Calculated properties

xenotime YPO4 [I41/amd] by a calculation of effective masses (r2SCAN on HSE06's structure, without spin-orbit coupling) → electron effective mass for density of states calculations 4.50 m₀, valence-band DOS effective mass 4.39 m₀, avg. mh* 3.10 m₀, closest approach in energy of the next band to the lowest conduction band in the vicinity of the CBM 0.02 eV, electron effective mass in the lightest direction 1.72 m₀, heaviest principal electron mass 2.28 m₀